First-principles data

r2SCAN on r2SCAN+rVV10 geometries predicts that a surface O atom (bonded to 3 Hf; 3.3 Å below the adsorbate-free surface's top heavy atom; one of 2 alike) beside intact adsorbed Hf(NMe2)4 on fluorinated m-HfO2(-111) at a coverage of 18.3 F atoms nm⁻² (coverage 0.76 per nm²) (remark: the surface is metastable, as it has a lower form; a bond of the surface opens) has a ground-state Bader charge of O of -1.29 e and a Bader charge of O with the core hole (hole charge included) of -0.78 e.
r2SCAN on r2SCAN+rVV10 geometries predicts that an O atom (in C4H11O3Si; bonded to C and Si; accepting an H bond from O) of the adsorbed product of the step O-Si(OEt)3* + H2O → O-Si(OH)(OEt)2* + EtOH (earlier: Si(OEt)4 binds at O-H and loses OEt as EtOH) on α-cristobalite SiO2(101) with 4.9 single silanols per nm² (coverage 0.61 per nm²) (remark: the product may have lower forms) has a ground-state Bader charge of O of -1.39 e, a Bader charge of O with the core hole (hole charge included) of -0.79 e and a core-hole-induced increase in the adsorbate's Bader electron count (overestimates CT) of 0.10.
r2SCAN on r2SCAN+rVV10 geometries gives a surface O atom (bonded to 2 Al, and to Ti of the adsorbate; 0.1 Å above the adsorbate-free surface's top heavy atom; one of 2 alike) beside reacted TiCl4 (split into Cl3Ti (on Al and O) and Cl (on Al)) on bare a-Al2O3 surface (coverage 0.90 per nm²) (remark: one small patch, and a learned potential made the glass; other products may be lower) a ground-state Bader charge of O of -1.48 e, a Bader charge of O with the core hole (hole charge included) of -0.88 e and a range of initial-state O 1s core-level shifts among like atoms (max − min) of 0.29 eV.
r2SCAN gives interstitial In in InGaZnO4 [P2/m] (Ga and Zn ordered in rows, charge +3, on the In site with 6 O at 2.17 to 2.23 Å) a 2-atom average of the O net atomic charge (Bader) at 4.7 Å from the defect center of -1.29 e, a 2-atom average of the O net atomic charge (Bader) at 4.8 Å from the defect center of -1.29 e and a 2-atom average of the O net atomic charge (Bader) at 5.6 Å from the defect center of -1.30 e.